{"compound": "IrRbPoO6", "space_group": "P312, No. 149", "system": "neutral Li interstitial defect (Li(i)), 27-atom supercell, elemental reference states", "method": "hybrid DFT (HSE06)", "remark": "doubtful: it includes the strain energy of another functional's geometry", "defect formation enthalpy ΔH_f [eV]": -2.29}
{"compound": "AuMnO3", "space_group": "P2_1/m, No. 11", "system": "neutral H interstitial defect (H(i)), 30-atom supercell, elemental reference states", "method": "DFT (r2SCAN)", "remark": "not the ground state", "defect formation enthalpy ΔH_f [eV]": -0.46}
{"compound": "Al7As4Sb3", "space_group": "Imm2, No. 44", "system": "neutral antisite Al on the As sublattice (Al(As)) (site 2 of 2), 28-atom supercell, elemental reference states", "method": "MACE-MPA-0 (machine-learned potential)", "defect formation enthalpy ΔH_f [eV]": 2.34}
{"compound": "AlRh3Ca2Si4", "space_group": "P-4m2, No. 115", "system": "neutral missing Si atom (v(Si)) (site 2 of 3), 30-atom supercell, elemental reference states", "method": "DFT (r2SCAN)", "defect formation enthalpy ΔH_f [eV]": 1.65}
{"compound": "GaBPSb", "space_group": "P3m1, No. 156", "system": "neutral antisite Sb on the B sublattice (Sb(B)), 36-atom supercell, elemental reference states", "method": "r²SCAN+rVV10", "defect formation enthalpy ΔH_f [eV]": 3.04}
{"compound": "perovskite ZrLaNO2", "system": "neutral interstitial N (N(i)), 40-atom supercell, elemental reference states", "method": "hybrid DFT (HSE06)", "defect formation enthalpy ΔH_f [eV]": 1.53}
{"compound": "CuAgCo2", "space_group": "I4/mmm, No. 139", "system": "neutral missing Co atom (v(Co)), 36-atom supercell, elemental reference states", "method": "DFT-PBEsol", "defect formation enthalpy ΔH_f [eV]": 0.71}
{"compound": "TiNi5Si", "space_group": "P4/mmm", "system": "neutral Ni vacancy (11-fold site), 28-atom cell, from the pure elements", "method": "DFT-PBEsol", "defect formation enthalpy ΔH_f [eV]": 1.88}
{"compound": "In2B2PAs3", "space_group": "Cm, No. 8", "system": "neutral missing As atom (v(As)) (next to 2 B), 32-atom supercell, elemental reference states", "method": "DFT (r2SCAN)", "defect formation enthalpy ΔH_f [eV]": 0.75}
{"compound": "Mo2WTi3B4", "space_group": "Amm2, No. 38", "system": "neutral missing Mo atom (v(Mo)), 30-atom supercell, elemental reference states", "method": "hybrid DFT (HSE06)", "remark": "doubtful: it includes the strain energy of another functional's geometry", "defect formation enthalpy ΔH_f [eV]": 5.20}
{"compound": "SnIn6Ca", "space_group": "P4/mmm, No. 123", "system": "neutral missing In atom (v(In)) (site 1 of 2), 32-atom supercell, elemental reference states", "method": "PET-OMat-S (machine-learned potential)", "defect formation enthalpy ΔH_f [eV]": 0.48}
{"compound": "Hf4GePN2", "space_group": "P-6m2, No. 187", "system": "neutral O interstitial defect (O(i)), 32-atom supercell, elemental reference states", "method": "WC", "remark": "doubtful: it includes the strain energy of another functional's geometry", "defect formation enthalpy ΔH_f [eV]": -2.37}
{"compound": "ordered In0.875Ga0.125Te", "space_group": "C2, No. 5", "system": "neutral missing In atom (v(In)) (site 4 of 5), 32-atom supercell, elemental reference states", "method": "DFT (r2SCAN)", "remark": "doubtful: it includes the strain energy of another functional's geometry", "defect formation enthalpy ΔH_f [eV]": 0.08}
{"compound": "ZrHf2Sc3N6", "space_group": "C2/m, No. 12", "system": "neutral missing Sc atom (v(Sc)) (site 1 of 2), 36-atom supercell, elemental reference states", "method": "PET-OMat-S (machine-learned potential)", "defect formation enthalpy ΔH_f [eV]": 3.73}
{"compound": "Rh9La3B2Ge", "space_group": "P-3m1, No. 164", "system": "neutral missing La atom (v(La)) (site 2 of 2), 30-atom supercell, elemental reference states", "method": "r²SCAN+D3(BJ)-ATM", "defect formation enthalpy ΔH_f [eV]": 6.98}
{"compound": "Li2MgI4", "space_group": "Cmmm", "system": "neutral I-on-Mg antisite, 42-atom cell, from the pure elements", "method": "MS-B86bl", "remark": "doubtful: it includes the strain energy of another functional's geometry", "defect formation enthalpy ΔH_f [eV]": 5.61}
{"compound": "Ga2Mn2S5", "space_group": "P-3m1, No. 164", "system": "neutral H interstitial defect (H(i)), 36-atom supercell, elemental reference states", "method": "hybrid DFT (HSE06)", "remark": "not the ground state; doubtful: it includes the strain energy of another functional's geometry", "defect formation enthalpy ΔH_f [eV]": 1.80}
{"compound": "AlIn3Zn2O8", "space_group": "R-3m, No. 166", "system": "neutral antisite Al on the In sublattice (Al(In)), 28-atom supercell, elemental reference states", "method": "DFT (r2SCAN)", "defect formation enthalpy ΔH_f [eV]": -3.52}
{"compound": "Al3GaSc2N6", "space_group": "P3m1, No. 156", "system": "neutral missing N atom (v(N)) (site 6 of 6), 48-atom supercell, elemental reference states", "method": "optB86b-vdW", "remark": "doubtful: it includes the strain energy of another functional's geometry", "defect formation enthalpy ΔH_f [eV]": 4.22}
{"compound": "Nb2ZrK3O9", "space_group": "P-3m1, No. 164", "system": "neutral interstitial Zr (Zr(i)), 30-atom supercell, elemental reference states", "method": "hybrid DFT (HSE06)", "remark": "doubtful: it includes the strain energy of another functional's geometry", "defect formation enthalpy ΔH_f [eV]": -4.45}
{"compound": "SnTiBa2O6", "space_group": "Fm-3m, No. 225", "system": "neutral missing Ba atom (v(Ba)), 30-atom supercell, elemental reference states", "method": "SCAN", "remark": "doubtful: it includes the strain energy of another functional's geometry", "defect formation enthalpy ΔH_f [eV]": 9.95}
{"compound": "MgNbRuAl", "space_group": "F-43m", "system": "neutral Ru-on-Al antisite, 32-atom cell, from the pure elements", "method": "optB86b-vdW", "remark": "doubtful: it includes the strain energy of another functional's geometry", "defect formation enthalpy ΔH_f [eV]": 3.44}
{"compound": "FeZnPO5", "space_group": "P-1, No. 2", "system": "neutral missing O atom (v(O)) (site 4 of 5), 32-atom supercell, elemental reference states", "method": "vdW-DF-cx", "remark": "doubtful: it includes the strain energy of another functional's geometry", "defect formation enthalpy ΔH_f [eV]": 3.86}
{"compound": "Al7Ag2Ca3", "space_group": "R-3m, No. 166", "system": "neutral missing Ca atom (v(Ca)) (20-fold site), 48-atom supercell, elemental reference states", "method": "MACE-MPA-0 (machine-learned potential)", "defect formation enthalpy ΔH_f [eV]": 2.61}
{"compound": "Hf2Mn3Ga", "space_group": "R-3m", "system": "neutral Hf-on-Mn antisite, 24-atom cell, from the pure elements", "method": "DFT (LDA)", "remark": "doubtful: it includes the strain energy of another functional's geometry", "defect formation enthalpy ΔH_f [eV]": 0.69}
{"compound": "CoRu4Ta2Ti3", "space_group": "P4mm, No. 99", "system": "neutral antisite Ti on the Ta sublattice (Ti(Ta)) (site 1 of 2), 40-atom supercell, elemental reference states", "method": "OFR2", "remark": "doubtful: it includes the strain energy of another functional's geometry", "defect formation enthalpy ΔH_f [eV]": -0.97}
{"compound": "Al2AgZr2", "space_group": "P4/mbm, No. 127", "system": "neutral antisite Ag on the Al sublattice (Ag(Al)), 40-atom supercell, elemental reference states", "method": "DFT-PBEsol", "defect formation enthalpy ΔH_f [eV]": 1.18}
{"compound": "CoUBa2S6", "space_group": "Fm-3m, No. 225", "system": "neutral missing U atom (v(U)), 40-atom supercell, elemental reference states", "method": "DFT (r2SCAN)", "remark": "doubtful: it includes the strain energy of another functional's geometry", "defect formation enthalpy ΔH_f [eV]": 9.15}
{"compound": "Be2Hf", "space_group": "P6/mmm", "system": "neutral Be vacancy, 36-atom cell, Hf-rich", "method": "DFT (r2SCAN)", "defect formation enthalpy ΔH_f [eV]": 1.53}
{"compound": "ZnCuAgY3Mg3", "space_group": "P-6, No. 174", "system": "neutral missing Y atom (v(Y)), 27-atom supercell, elemental reference states", "method": "DFT-PBEsol", "defect formation enthalpy ΔH_f [eV]": 2.49}
{"compound": "ordered MoS0.5Te1.5", "space_group": "P-6m2, No. 187", "system": "neutral antisite S on the Mo sublattice (S(Mo)) (site 2 of 3), 36-atom supercell, elemental reference states", "method": "r²SCAN+rVV10", "defect formation enthalpy ΔH_f [eV]": 3.91}
{"compound": "Ca3Ba3As2P4", "space_group": "P-62m, No. 189", "system": "neutral interstitial As (As(i)), 36-atom supercell, elemental reference states", "method": "DFT (r2SCAN)", "defect formation enthalpy ΔH_f [eV]": 1.07}